Q: What does PET-OMat-S (machine-learned potential) give for NaMg2AlSeS3 in Cm (+2% equibiaxial strain in (010), other strain components zero)?
A: The strain-induced change in total energy is 5.667 meV atom⁻¹ and the mean biaxial stress (tension positive) is 1.827 GPa.

Task: estimate the HSE06 result for BaBi in P6_3/mmc (remark: doubtful: it includes the strain energy of another functional's geometry).
Answer: enthalpy of formation -1.02 eV/atom

Task: estimate the r2SCAN result for NaZnCoH6 in P312.
Answer: lowest zone-center optical phonon frequency (negative if imaginary) 125.5 cm^-1

Q: What does PBEsol give for BaGe3O4 in P-62c (at the lattice parameters of BaSn3O4)?
A: The bulk modulus B0 is 16 GPa.

Task: estimate the HSE06 result for RbLi2BrCl2 in Immm (-1.6% axial strain in the [010] direction).
Answer: a-axis lattice constant 4.273 Å, lattice constant b 5.323 Å, lattice parameter c 13.05 Å, density 2.798 g/cm^3, avg. NN distance rNN 2.620 Å and minimum first-shell distance around Rb 3.413 Å

Q: What does r2SCAN+D3(BJ) give for Sb4Se3 in R-3m (-1.5% biaxial strain in the (0001) plane)?
A: The V/N is 28.1 Å³/atom.

Task: estimate the PBEsol result for Y2Ga2Se in R-3m (-3% biaxial strain in the (0001) plane).
Answer: V/N 20.8 Å³/atom

Task: estimate the OFR2 result for SnB2VO6 in R-3 (-2.4% uniaxial strain along [0001], other dimensions held).
Answer: net spin moment 0.10 μB per atom

Q: What does PBEsol give for YV4Cu3O12 in Im-3 (remark: doubtful)?
A: The polycrystalline longitudinal elastic wave velocity vl is 8.252 km/s, the polycrystalline transverse sound velocity is 4.474 km/s and the θD^el is 702.1 K.

Task: estimate the PBEsol result for Cd3STe2 in Imm2 (-2% isotropic strain within the (001) plane).
Answer: strain-induced change in total energy 3.646 meV atom⁻¹ and mean biaxial stress (tension positive) -0.924 GPa

Task: estimate the rVV10 result for C24H10F24N10Co2 in P-1.
Answer: polycrystalline shear modulus in the Voigt-Reuss-Hill approximation 4.85 GPa, Hill-averaged Young's modulus 12.76 GPa and Poisson's ratio (Voigt–Reuss–Hill average) 0.314

Task: estimate the GLLB-SC result for Rb4Te3Se in Pm.
Answer: conduction-band effective mass 1.03 m₀

Task: estimate the r2SCAN+rVV10 result for Pb5H10N2Te2 in C2/c (at 6 GPa).
Answer: theoretical minimum direct band gap 0.872 eV

Task: estimate the r2SCAN result for InYSe2 in Cccm.
Answer: a-axis lattice constant 3.627 Å, lattice constant b 15.87 Å, lattice parameter c 7.302 Å, density 5.715 g/cm^3 and avg. NN distance rNN 3.052 Å

Task: estimate the r2SCAN+SOC result for CePt4In in F-43m (+1% isotropic strain within the (001) plane).
Answer: density of states within about 0.2 eV of the Fermi energy 0.865 states/eV per atom

Q: What does PBEsol give for TiNb6C2N5 in Imm2?
A: The enthalpy of formation is -1.11 eV/atom.